Computed values

When a N–vacancy defect pair (NO–VO) in C-type scandium sesquioxide (energetically preferred configuration in each charge state) is calculated with DD-r2SCAN (remark: not checked against measurements), the lowest of the three principal elastic dipole components, charge +1, Fermi level pinned to the VBM (positive = lattice dilation) is -0.3 eV, the middle principal elastic dipole moment at charge +1, Fermi level at VBM (sign convention: positive expands the crystal) is 6.4 eV and the largest principal value of the elastic dipole tensor in charge state +1 with the Fermi level at the VBM (positive for lattice expansion) is 7.0 eV.
When an Au dopant on a Zn site (AuZn) in zinc monoxide (energetically preferred configuration in each charge state) is calculated with DD-r2SCAN (remark: not checked against measurements), the lowest of the three principal elastic dipole components, charge -1, Fermi level pinned to the VBM (positive = lattice dilation) is 7.5 eV, the middle principal elastic dipole moment at charge -1, Fermi level at VBM (sign convention: positive expands the crystal) is 8.3 eV and the largest principal value of the elastic dipole tensor in charge state -1 with the Fermi level at the VBM (positive for lattice expansion) is 9.6 eV.
We ran DD-r2SCAN on Cd on In's site next to P on In's site in zinc-blende InP [F-43m] (in its lowest form at each charge) and found that its lowest of the three principal elastic dipole components, charge -1, Fermi level pinned to the VBM (positive = lattice dilation) is -8.8 eV, its middle principal elastic dipole moment at charge -1, Fermi level at VBM (sign convention: positive expands the crystal) is -8.5 eV and its largest principal value of the elastic dipole tensor in charge state -1 with the Fermi level at the VBM (positive for lattice expansion) is 1.1 eV.
We ran r2SCAN meta-GGA on a Bi–Si defect pair (Bi_Si–Si_i) in elemental silicon (energetically preferred configuration in each charge state) and found that its lowest of the three principal elastic dipole components, charge +1, Fermi level pinned to the VBM (positive = lattice dilation) is 12.7 eV, its middle principal elastic dipole moment at charge +1, Fermi level at VBM (sign convention: positive expands the crystal) is 15.1 eV and its largest principal value of the elastic dipole tensor in charge state +1 with the Fermi level at the VBM (positive for lattice expansion) is 19.0 eV.
We ran HSE06 hybrid DFT on a Ga–W defect pair (GaHf–WHf) in hafnium zirconate [Pc, No. 7] (ordered alloy, ground-state structure in each charge state) (remark: not checked against measurements) and found that its lowest of the three principal elastic dipole components, charge +1, Fermi level pinned to the VBM (positive = lattice dilation) is -13.4 eV, its middle principal elastic dipole moment at charge +1, Fermi level at VBM (sign convention: positive expands the crystal) is -11.4 eV and its largest principal value of the elastic dipole tensor in charge state +1 with the Fermi level at the VBM (positive for lattice expansion) is 1.2 eV.
When a vanadium dopant on a Zr site in baddeleyite (zirconium(IV) oxide) (energetically preferred configuration in each charge state) is calculated with r2SCAN meta-GGA (remark: the supercell may bias an open shell's anisotropy; not checked against measurements), the P_min (q = 0), lowest principal value of the elastic dipole tensor Pij (P > 0 for expansion) is -11.0 eV, the median of the three elastic dipole tensor eigenvalues for the defect with charge 0 (positive when the crystal tends to expand) is -7.7 eV and the maximum eigenvalue of the elastic dipole tensor Pij for q = 0 (positive = expansive) is -5.0 eV.
When a F–Sc defect pair (FO–ScMg) in magnesium monoxide (energetically preferred configuration in each charge state) is calculated with r2SCAN meta-GGA (remark: the spin is unsure; the supercell may bias an open shell's anisotropy; not checked against measurements), the P_min (q = 0), lowest principal value of the elastic dipole tensor Pij (P > 0 for expansion) is 8.9 eV, the median of the three elastic dipole tensor eigenvalues for the defect with charge 0 (positive when the crystal tends to expand) is 12.1 eV and the maximum eigenvalue of the elastic dipole tensor Pij for q = 0 (positive = expansive) is 19.7 eV.
When a Ti–C defect pair (Ti_Si–C_i) in 4H-carborundum (energetically preferred configuration in each charge state) is calculated with HSE06 hybrid DFT (remark: not checked against measurements), the P_min (q = 0), lowest principal value of the elastic dipole tensor Pij (P > 0 for expansion) is 9.0 eV, the median of the three elastic dipole tensor eigenvalues for the defect with charge 0 (positive when the crystal tends to expand) is 20.0 eV and the maximum eigenvalue of the elastic dipole tensor Pij for q = 0 (positive = expansive) is 37.1 eV.
When a Mn–F defect pair (Mn_Ga–F_i) in gallium mononitride (energetically preferred configuration in each charge state) is calculated with r2SCAN meta-GGA (remark: not checked against measurements), the lowest of the three principal elastic dipole components, charge +1, Fermi level pinned to the VBM (positive = lattice dilation) is 4.8 eV, the middle principal elastic dipole moment at charge +1, Fermi level at VBM (sign convention: positive expands the crystal) is 8.1 eV and the largest principal value of the elastic dipole tensor in charge state +1 with the Fermi level at the VBM (positive for lattice expansion) is 9.9 eV.
We ran HSE06 hybrid DFT on a Nb–N defect pair (Nb_Hf–N_i) in monoclinic hafnium(IV) oxide (energetically preferred configuration in each charge state) (remark: not checked against measurements) and found that its lowest of the three principal elastic dipole components, charge +2, Fermi level pinned to the VBM (positive = lattice dilation) is -4.8 eV, its middle principal elastic dipole moment at charge +2, Fermi level at VBM (sign convention: positive expands the crystal) is 4.6 eV and its largest principal value of the elastic dipole tensor in charge state +2 with the Fermi level at the VBM (positive for lattice expansion) is 7.0 eV.
When a Sb–Zn defect pair (SbSn–ZnSn) in rutile tin(IV) oxide [P4_2/mnm, No. 136] (energetically preferred configuration in each charge state) is calculated with DD-r2SCAN (remark: the supercell may bias an open shell's anisotropy; not checked against measurements), the lowest of the three principal elastic dipole components, charge +1, Fermi level pinned to the VBM (positive = lattice dilation) is -1.3 eV, the middle principal elastic dipole moment at charge +1, Fermi level at VBM (sign convention: positive expands the crystal) is -0.7 eV and the largest principal value of the elastic dipole tensor in charge state +1 with the Fermi level at the VBM (positive for lattice expansion) is -0.1 eV.
We ran DD-r2SCAN on Mg on In's site next to Mg on In's site in bixbyite In2O3 [Ia-3] (in its lowest form at each charge) (remark: not checked against measurements) and found that its P_min (q = 0), lowest principal value of the elastic dipole tensor Pij (P > 0 for expansion) is -13.1 eV, its median of the three elastic dipole tensor eigenvalues for the defect with charge 0 (positive when the crystal tends to expand) is -8.1 eV and its maximum eigenvalue of the elastic dipole tensor Pij for q = 0 (positive = expansive) is -4.3 eV.